Within DFT-r2SCAN, Hf₂Ti₃N₄ (P-3m1) is found to have an elongation of the crystal's equilibrium form of 1.07, a flatness of the equilibrium crystal shape of 1, a percentage area of the main crystallographic form in the equilibrium habit of 92 %, a Wulff-averaged surface energy of 1.69 J/m², an energy of formation of a 5 nm nanocrystal of -1.555 eV/atom and an equilibrium morphology sphericity of 0.82. Within r2SCAN+rVV10, Ni2AlSe4 (R-3m) is found to have a mean atomic volume of 19.9 Å^3/atom. Within DFT-r2SCAN, Sr₈Hf₃Ge₅O₂₄ (I4/mmm) is found to have a formation enthalpy of -2.92 eV/atom. Within DFT-r2SCAN, HoNi₄As₂ (P4₂/mnm) is found to have a crystallographic density D_x of 9.49 g cm⁻³ and a Fermi-level density of states of 0.70 per eV per atom. Within r2SCAN+rVV10, the (02-21) surface of Ba2Th2SbAs3 (R-3m) is found to have a surface energy σ of 0.96 J/m². Within DFT-r2SCAN, NiRhSnTe (P2₁/m) is found to have a modulus of rigidity of 50 GPa and an elastic modulus of 133 GPa. Within r2SCAN+rVV10, RbCdAs (P6₃/mmc) is found to have a crystallographic density D_x of 4.80 g cm⁻³, a ΔE vs. competing phases of 27 meV per atom and a cohesive energy E_c of 2.25 eV/atom. Within DFT-r2SCAN, Ti5Al11 (C2/m) is found to have a formation enthalpy of -0.42 eV/atom.